First-principles data

| compound | space group | system | method | remark | result |
|---|---|---|---|---|---|
| gaseous Pt(OH)(hfac) | - | name: (hexafluoroacetylacetonato)(hydroxo)platinum | ωB97X-D3(BJ) | - | Hirshfeld charge on the Pt atom 0.42 e; Hirshfeld charge on the hydroxo ligand -0.23 e; Hirshfeld charge on the hexafluoroacetylacetonato ligand -0.19 e |
| dimerized Si(100)-(2×1) slab with one Si–OH and one Si–H bond per dimer (all Si–OH on the same side of the row) | - | band of the O-H stretch of OH bonded to Hf and Si (one mode per cell) at the reacting site before the step O-H* + O-HfCl3* → (O)2HfCl2* + HCl (earlier: HfCl4 binds at O-H and loses Cl as HCl), 1.2 nm² cell | DFT-PBEsol | not checked against measurements; rough, from few k-points | infrared intensity (per cell, summed over both in-plane directions) 240 km/mol |
| antiferroelectric ZrPbO3 | - | Si_{Pb} center, on the 4g site with 4 O neighbours at a mean 2.50 Å, in the growth that favours it most, with chemical potentials relative to the elements of -4.39 eV for Si and 0 eV for Pb | r2SCAN with HSE06 band edges | a lower state may be missing; not checked against measurements | formation energy with Fermi level at valence band top (charge +2) -1.63 eV; formation energy with Fermi level at valence band top (charge +1) 1.73 eV; formation energy with Fermi level at valence band top (charge 0) 4.31 eV; formation energy with Fermi level at valence band top (charge -1) 8.32 eV; formation energy with Fermi level at valence band top (charge -2) 11.80 eV; formation energy with Fermi level in mid gap 2.23 eV |
| orthorhombic (Pca2_1) Hf0.5Zr0.5O2(001) ferroelectric capacitor with Ta-terminated TaC(111) electrodes at zero bias | - | 8 cation planes thick, ordered alloy, rock-salt TaC strained to fit the film, abrupt single-domain model, polarization counted from cubic fluorite, polarized from bottom to top, with one O moved from the film's outermost layer into the electrode at the bottom interface, one per 79 Å², neutral cell, planes counted from the interface that the polarization points away from | r2SCAN+rVV10 | not checked against measurements | defect-induced band shift relative to the Fermi level in cation plane 1 0.26 eV; defect-induced band shift relative to the Fermi level in cation plane 2 0.18 eV; defect-induced band shift relative to the Fermi level in cation plane 3 0.18 eV; defect-induced band shift relative to the Fermi level in cation plane 4 0.14 eV; defect-induced band shift relative to the Fermi level in cation plane 5 0.11 eV; defect-induced band shift relative to the Fermi level in cation plane 6 0.08 eV |
| the first intermediate in the aqueous cleavage of the Si-Si bond of Si(OH)3-SiF3 (a cluster model of silicon) by HF | - | 3 further explicit waters, etchant at 1 mol/L, associative path; at this point: adduct | B3LYP-D4/C-PCM | - | Si-Si distance (bond to the leaving group) 2.422 Å; Si-F distance (new bond) 1.711 Å; angle between the new bond and the bond to the leaving group 177 degrees |
| hydroxylated monoclinic ZrO2(001), with 7.5 bridging OH per nm² | - | surface O atom (bonded to 2 Zr, and to Hf of the adsorbate; 0.2 Å below the adsorbate-free surface's top heavy atom; O-Zr 2.05 to 2.13 Å, O-adsorbate Hf 2.04 Å; one of 2 alike) beside the adsorbed product of the step O-H* + O-Hf(C5H5)(NMe2)2* → (O)2Hf(C5H5)(NMe2)* + HNMe2 (earlier: HfCp(NMe2)3 binds at O-H and loses NMe2 as HNMe2), coverage 0.93 per nm² | HSE06 ΔSCF on r2SCAN+rVV10 geometries | its lab check passed, but had no case like this; the product may have lower forms | core-level O 1s binding energy (from the vacuum level of the adsorbate-free surface, calibrated to one measured line) 534.83 eV; core-level O 1s binding-energy shift (relative to the substrate's own line) -0.21 eV |
| bare Ni(111) | - | surface Ni atom (bonded to 9 Ni, and to C of the adsorbate; 0.1 Å above the adsorbate-free surface's top heavy atom) beside the adsorbed product of the step ZnEt2 → ZnEt* + Et*, coverage 1.20 per nm² | r2SCAN on r2SCAN+rVV10 geometries | the product may have lower forms | Bader charge of Ni (ground state) 0.10 e; Bader charge of Ni (with the core hole, counting its charge) 0.25 e; local spin moment of Ni (ground state) 0.59 μB; local spin moment of Ni (with the core hole) -0.02 μB |
| attack of aqueous OH⁻ on the SiGe cluster model Ge(SiH3)2(OH)-GeH3 with cleavage of the Ge–Ge bond | - | 3 further explicit waters, etchant at 1 mol/L, associative path | ωB97M-V/C-PCM//B3LYP-D4 | this method missed its lab check | Gibbs energy of the second transition state relative to the separated reactants (Ge-Ge breaks, 25 °C) 55.5 kJ/mol |
| fluorinated monoclinic HfO2(-111), with 18.3 F per nm², after 4.6 exchanges per nm² of O for 2 F | - | one impact of a neutral 50 eV Ar atom, incident along the normal, on a line that passes 0.85 Å from F 2.1 Å below the top and 1.61 Å from Hf 2.9 Å below the top, slab at 0 K, depths below the host's highest atom, negative above it | r2SCAN molecular dynamics | one trajectory, not a mean | distance from the projectile to its nearest atom (at 0.8 fs) 3.56 Å; distance from the projectile to its nearest atom (at 5 fs) 3.39 Å; distance from the projectile to its nearest atom (at 9.2 fs) 3.05 Å; distance from the projectile to its nearest atom (at 13.4 fs) 2.63 Å; distance from the projectile to its nearest atom (at 17.6 fs) 2.22 Å; distance from the projectile to its nearest atom (at 21.9 fs) 1.69 Å |
| breaking of the In-N bond in a cluster model of InN, In(OH)2(H2O)-NHIn(OH)2(H2O), on reaction with OH⁻ in the aqueous phase | - | 3 further explicit waters, etchant at 1 mol/L, hydrolysis | B3LYP-D4/C-PCM | this method missed its lab check; the metal has fewer neighbors than in many solids, so may react far more easily than its film; the metal may hold too few waters; ωB97M-V's barriers on metals are below measured ones; forms with a further bridge, which can be much lower, were left out | Gibbs energy rise at 25 °C (between the two points that set ωB97M-V's barrier) 63.5 kJ/mol |
| hydroxylated hexagonal La2O3(0001), with 10.0 OH per nm² | - | surface O atom (bonded to 2 La, and to Ti of the adsorbate; 0.1 Å below the adsorbate-free surface's top heavy atom) beside the adsorbed product of the step O-Ti(NMe2)3* + H2O → O-Ti(NMe2)2(OH)* + HNMe2 (earlier: Ti(NMe2)4 binds at O-H and loses NMe2 as HNMe2), coverage 0.83 per nm² | r2SCAN ΔSCF on r2SCAN+rVV10 geometries | its lab check passed, but had no case like this; one of several forms of this termination; the surface is metastable, as it has a lower form; the substrate's O line converged slowly; the product may have lower forms | initial-state part of the O 1s shift (relative to the substrate's own line) 0.83 eV |
| zinc-blende ZnS | - | Re_{Zn} center | DD-RSH-CAM | spin-orbit coupling matters here, and is left out; less sure for a partly filled d or f shell | transition level above valence band (+3/+2) 0.46 eV; transition level below conduction band (+3/+2) 3.63 eV; transition level above valence band (+2/+1) 1.04 eV; transition level below conduction band (+2/+1) 3.05 eV; transition level above valence band (+1/0) 2.35 eV; transition level below conduction band (+1/0) 1.74 eV |
| amorphous In-Ga-O with In:Ga = 1:1 | - | Ga atom (neighbours O at 1.86, 1.89, 1.97 and 2.16 Å; H at 1.65 Å; nearest metal In at 2.90 Å; 1.65 Å from the defect) at an O vacancy holding two H (charge 0; as two H on metals; the missing O was bonded to 2 In and 2 Ga; nearest metals Ga at 2.2 Å, Ga at 2.2 Å, In at 2.3 Å, In at 2.8 Å and In at 3.4 Å) | HSE06 ΔSCF on r2SCAN geometries | not checked against measurements; a learned potential made the glass | core-level Ga 2p binding-energy shift (relative to its element's mean in the defect-free film) -0.35 eV |
| the reaction Ir(CH2CHCHCH2)(Cp)* → Ir(Cp)* + CH2CHCHCH2* on Ir(211) precovered with 7.7 O per nm² | - | 1.82 nm² cell | RPBE//rev-vdW-DF2 | the reactant is unbound in this method, so this means little | activation barrier from the adsorbed reactant 0.89 eV |
| initially bare Ag(100), after adsorbing 12.0 O per nm² | - | 1.33 nm² cell | r2SCAN+rVV10 | a rebuilt layer, which a real surface needn't reach; from a provisional projection | mean O-Ag ICOHP (added O bonded to 5 Ag, with at least one of those over 0.6 Å above it) -1.39 eV; mean O-Ag bond order ICOBI (added O bonded to 5 Ag, with at least one of those over 0.6 Å above it) 0.21 |
| a single S adatom on Ru(10-10) | - | - | transition-state theory on RPBE with PBEsol's prefactor | the same calculation in r2SCAN+rVV10 missed its lab check on barriers; the slab's magnetism may be an artefact | rate per path of hopping in the easiest direction (25 °C) 8800 s⁻¹; rate per path of hopping in the easiest direction (100 °C) 500000 s⁻¹; rate per path of hopping in the easiest direction (250 °C) 4.9e+07 s⁻¹; rate per path of hopping in the easiest direction (400 °C) 6.2e+08 s⁻¹ |
| bare GaN(10-10) | - | band of the Ga-Cl stretch of Cl bonded to Ga (one mode per cell) at the reacting site after the step HfCl4 → HfCl3* + Cl*, 1.0 nm² cell | rev-vdW-DF2 | not checked against measurements; the product may have lower forms; less sure, as it couples to atoms that were held | infrared intensity (per cell, field normal to the surface) 2.7 km/mol |
| CH3CH(CH3)OH* dissociation to CH3CH(CH3)O* + H* on CH2CHCH2/Rh(111) with 3.0 CH2CHCH2 species/nm² | - | 1.01 nm² cell | harmonic transition-state theory on r2SCAN+rVV10//rev-vdW-DF2 | the same calculation in rev-vdW-DF2 missed its lab check on clean surfaces' barriers; any barrier to entering the layer is left out; the slab's lower magnetic state isn't used; may be too fast, as any rise to the separated fragments isn't counted | log10 of the reaction probability per collision from the gas (300 °C, if the layer doesn't block it) -1.9 |
| the gas-phase abstraction W((CH3)3CN)2(N(CH3)2)2 + CH3 → W(CH3C(CH2)(CH3)N)((CH3)3CN)(N(CH3)2)2 + CH4 | - | - | ωB97M-V//ωB97X-D3(BJ) | this method missed its lab check on activation energies | activation enthalpy at 298 K (from separated reactants, doublet path) 47.6 kJ/mol |
| AlNi | Pm-3m | I bound to the Al vacancy, I next to 8 Ni and 6 Al, including the vacancy's formation, I taken from I2 gas, removed Al referred to the pure element | RPBE on rescaled r2SCAN geometries | not checked against measurements | solution energy (without zero-point energy) 4.92 eV; solution energy (with zero-point energy from r2SCAN) 4.94 eV |
| amorphous indium gallium zinc oxide with an atomic ratio of In:Ga:Zn = 2:1:3 | - | Zn atom (bonded to 4 O; 3.14 Å from the defect) at an O vacancy holding one H (charge -1; as H on metal; the missing O was bonded to 2 In and 1 Ga; nearest metals Ga at 2.0 Å, In at 2.4 Å, In at 2.4 Å, Zn at 3.1 Å and Ga at 3.1 Å) | HSE06 on r2SCAN geometries | such values missed their lab check; a learned potential made the glass; it may ionize in a larger cell; metals trap two of the electrons, and in HSE06 such forms are almost never as stable as charge +1; includes a lasting rearrangement of the glass | quadrupole coupling C_Q of ⁶⁷Zn 19.2 MHz |
| N2 adsorbate on a tetragonal WSi2(112) slab with Si termination and a pre-existing Si adlayer of 14.5 atoms/nm² | - | 1.24 nm² cell | optB88-vdW//rev-vdW-DF2 | the same calculation in rev-vdW-DF2 missed its lab check on clean surfaces; the surface itself rearranges; the layer rearranges into a lower form than its reference; an adsorbed state may be short-lived; the search may have missed a lower arrangement of the layer | adsorption energy (negative if bound) -0.36 eV; change in adsorption energy from the clean surface (positive if weaker) -0.20 eV |
| amorphous indium gallium zinc oxide with an atomic ratio of In:Ga:Zn = 1:2:1 | - | O atom (bonded to 1 In, 1 Ga and 2 Zn; 2.68 Å from the defect) at an O vacancy with one H 3.5 Å away (charge -1; as H on metal; the missing O was bonded to 1 In and 2 Ga; the metals nearest to the vacant site are In at 1.5 Å, Ga at 1.7 Å, In at 2.6 Å, Ga at 2.9 Å and Ga at 3.2 Å) | DFT-r2SCAN | such values missed their lab check; a learned potential made the glass; metals trap two of the electrons, and in HSE06 such forms are almost never as stable as charge +1 | quadrupole coupling C_Q of ¹⁷O 2.46 MHz; field-gradient asymmetry η 0.89 |
| LaAl2 | Fd-3m | random distribution of La on the Al sublattice, 5.9 per 100 lattice sites, or 9% of the Al sites | r2SCAN on PBEsol geometries | from only two cells | rough share of the projected density of states at the Fermi level (on La) 83 %; rough share of the projected density of states at the Fermi level (on Al) 17 % |
| the reaction RhCl(CO)2* → RhCl(CO)* + CO* on Al/Rh-terminated RhAl(110) precovered with 5.9 CH3 per nm² | - | 1.01 nm² cell | r2SCAN+rVV10//rev-vdW-DF2 | the same calculation in rev-vdW-DF2 missed its lab check on clean surfaces' barriers; it may split as it lands | activation barrier from the adsorbed reactant 0.10 eV |
| amorphous In-Ga oxide (In:Ga = 1:5) | - | O atom (bonded to 4 Ga; 2.67 Å from the defect) at interstitial H (charge +1; as a hydroxyl; nearest metals Ga at 2.3 Å, Ga at 2.6 Å, Ga at 2.8 Å, Ga at 2.8 Å and Ga at 2.8 Å) | LAK on r2SCAN geometries | such values missed their lab check; a learned potential made the glass | quadrupole coupling C_Q of ¹⁷O 2.14 MHz |
| adsorbate-free ZnO(10-10) (wurtzite) | - | recoil ejection of Zn from the surface, kick along the outward normal to the Zn atom, which has 4 Zn-O bonds to the surface and lies 0.84 Å below the highest atom, 1.34 nm² cell at 0 K | HSE06 on r2SCAN geometries | not checked against measurements | frozen-atom removal energy (to take neutral Zn far away with every atom frozen) 7.73 eV |
| amorphous Al2O3/amorphous InGaZnO4 heterostructure | - | Ga atom (bonded to 4 O at 1.82 to 1.92 Å; 2.3 Å from the defect's centre; 1.2 Å into the amorphous InGaZnO4 from the interface) at an O vacancy with added H and F (charge +2; 0.6 Å into the amorphous InGaZnO4 from the interface) in a stack | HSE06 ΔSCF | atoms' shifts narrowly missed their lab check; one small model of the interface; includes a wider rearrangement of the stack; an unsure alignment | core-level Ga 2p binding-energy shift (relative to the same atom without the defect) 0.56 eV |
| metathesis reaction PtF6 + TiCl4 → PtClF5 + TiCl3F in the gas phase | - | - | transition-state theory with Eckart tunneling on PW6B95-D3(BJ)//ωB97X-D3(BJ) | not checked against measurements; in ωB97M-V at 300 °C it's limited by collisions, so only an upper bound; overstated, as the saddle lies below the reactants; the pair may be trapped as a complex; strong spin-orbit coupling is left out | log10 of the rate constant in cm³ molecule⁻¹ s⁻¹ (100 °C, high-pressure limit) -9.7; log10 of the rate constant in cm³ molecule⁻¹ s⁻¹ (200 °C, high-pressure limit) -9.6; log10 of the rate constant in cm³ molecule⁻¹ s⁻¹ (300 °C, high-pressure limit) -9.6; log10 of the rate constant in cm³ molecule⁻¹ s⁻¹ (400 °C, high-pressure limit) -9.8 |
| gaseous B(NH2)2 | - | name: diamidoboron | binary-encounter-Bethe (BEB) theory on Hartree-Fock orbitals with an ωB97M-V threshold | this method missed its lab check | peak total electron-impact ionization cross section 7.11 Å² |
| cubic BAs | - | As_{B}-H_{i} complex, charge -1, C3v symmetry, local vibrational mode: the highest of 2, mainly a stretch of As-H | HSE06 at r2SCAN's lattice | - | harmonic wavenumber (64-site cell, one k-point) 1817 cm-1 |
| gaseous InPhCl2 | - | name: dichloro(phenyl)indium | G0W0@ωB97X-D3(BJ)//ωB97X-D3(BJ) | - | binding energy of occupied level 1 (counted from the highest, with levels of like energy grouped) 9.8 eV |